Within DFT-PBEsol, Sr2CoPd3Ge4 (P-4m2, tetragonal) is found to have a total magnetic moment per atom of 0.09 μ_B/atom.
Ti4InPbN2 (P-6m2, hexagonal) was studied in DFT-PBEsol, where its DOS near EF (about ±0.2 eV) equals 0.620 states/eV per atom.
Cd4STe3 (P3m1, trigonal) was studied in CAM-B3LYP, where its computed minimum direct energy gap equals 3.544 eV.
Within DFT-r2SCAN, ZrTiMo2Si2 (Pmn2_1, orthorhombic) (keeping the HfZrMo2Si2 lattice) is found to have a bulk modulus K of 161 GPa.
NbCo4B2 (Cmmm, orthorhombic) (ferromagnetically ordered) was studied in BEEF-vdW, where its computed E_gap equals 0.00 eV.
Within SCAN+rVV10, Pb2Sn2HgS5 (Cm) (+1.5% biaxial strain in the (001) plane, other dimensions held) is found to have a me* of 0.33 mₑ.
MgSc2O (R-3m, rhombohedral) was studied in DFT-r2SCAN, where its atomic volume equals 17.2 Å³/atom.
Mg2Ni2Si3 (C2/m, monoclinic) (under an applied pressure of 8 GPa) was studied in GAM, where its computed E_gap equals 0.00 eV.
Within DFT-PBEsol, ZrTiSi (I4/mmm, tetragonal) is found to have a minimum optical phonon frequency ω_min at the Γ point (imaginary modes negative) of 139.8 cm-1.
In2Ga3NSb4 (R3m, rhombohedral) was studied in SOGGA, where its DOS near EF (about ±0.2 eV) equals 0.224 states/eV per atom.
NbPdAg (I4mm, tetragonal) (keeping the ZrPdAg lattice) was studied in rMS-RPBEl, where its ⟨vF⟩ equals 1.594 10⁵ m/s.
Cd2AlIn3O8 (R-3m, rhombohedral) was studied in DFT-r2SCAN, where its atomic volume equals 13.0 Å³/atom.
MgZnO2 (C2/m, monoclinic) (under an applied pressure of 4 GPa) was studied in DFT-r2SCAN, where its mh* (harmonic average over directions) equals 1.060 mₑ.
KHfS2 (R-3m, rhombohedral) was studied in DFT-PBEsol, where its formation energy equals -1.54 eV atom⁻¹.
Within BEEF-vdW, SnHfSSe3 (Pm) is found to have a formation energy of -0.85 eV atom⁻¹.
Ta6IrRh (Pm-3, cubic) was studied in MACE-MPA-0 (machine-learned potential), where its atomic volume equals 17.0 Å³/atom.
Sc2MnTeO8 (Cmmm, orthorhombic) (spin polarisation off) was studied in LDA+U, where its computed E_gap equals 0.00 eV.
Within vdW-DF-cx, AuBiS2 (R-3m) (on the lattice of AgBiS2) is found to have a DOS near EF (about ±0.2 eV) of 0.163 states/eV per atom and a ⟨vF⟩ of 4.805 10⁵ m/s.
KLi2IrH6 (P-3m1, trigonal) was studied in SevenNet-0 (machine-learned potential), where its atomic volume equals 14.3 Å³/atom.
ZrTaSi (I4/mmm, tetragonal) was studied in PET-OMAD-S (machine-learned potential), where its bulk modulus K equals 150 GPa.
Within DFT-HSE06, In5Ga3As8 (Pmm2, orthorhombic) (Pmm2 ordering, 38% unlike pairs) is found to have a computed minimum direct energy gap of 0.564 eV.
KNaSr2Cl6 (R3, rhombohedral) (uniaxial [11-20] strain of +0.75%) was studied in DFT-HSE06, where its atomic volume equals 31.7 Å³/atom.
Within rVV10, C10H6Cl2N2S2 (P-1, triclinic) (under an applied pressure of 4 GPa) (remark: without LO-TO splitting) is found to have a highest phonon wavenumber at q = 0 (without LO–TO splitting) of 3193 cm-1.
La3Cu2Sn4 (C2/m, monoclinic) was studied in DFT-r2SCAN, where its formation energy equals -0.72 eV atom⁻¹.